DFT results

r2SCAN run on slab of Si0.5Ge0.5(100)-(2×1) with each dimer atom capped by a single H and HCl subsequently added at an areal density of 2.4 nm⁻², recoil ejection of H from the surface, H atom 1.84 Å below the topmost atom, with 1 H-Ge bond to the surface, recoil along the outward surface normal, 1.22 nm² cell, 0 K finished: pre-kick H-Ge surface-attachment bond length = 1.54 Å, pre-recoil Bader charge QB of the H that receives the kick = -0.27 e